one He atom on free-standing pristine monolayer 1H-MoSe2, in its physisorption well by HSE06-D3(BJ) on r2SCAN+rVV10 geometries -> calculated gap between the filled and empty levels at Γ (in a periodic sheet of 81 atoms) 1.92 eV